DFT results

| formula | method | remark | result |
|---|---|---|---|
| PdGa(110) [P2_13] deposited on nickel carbide (01-12) [R-3c] | r²SCAN+rVV10 | - | work of separation W_sep 3.68 J m⁻²; smallest cross-interface atomic separation 2.26 Å; ΔΦ (PdGa relative to Ni3C) -0.16 eV |
| zinc metatitanate (10−14) (ilmenite structure)–silver(001) interface | r²SCAN+rVV10 | this method failed a lab check: a work of adhesion's change between two substrates | work of separation W_sep 0.81 J m⁻²; Wad (capped at 2γ_metal) 0.81 J m⁻²; equilibrium contact angle 112 ° |